First-principles data

| Formula | Space group | Functional | Result |
|---|---|---|---|
| C6H4N2O7 | P21, monoclinic | r²SCAN+rVV10 shifted to the HSE06 gap | RI at 589 nm (32° from the c axis) 1.80; index of refraction along b at a wavelength of 589 nm 1.93; index of refraction at 35° to the a-axis for a wavelength of 589 nm 2.58 |
| Ag4SeF2 | Fdd2 | r2SCAN meta-GGA | solar absorptivity of the opaque material 75 %; luminous transmittance T_lum for a 10 nm thin film 66 %; hyperbolic bandwidth 0.00 eV; mean imaginary part of the interband dielectric function from 800 to 2500 nm 3.3 |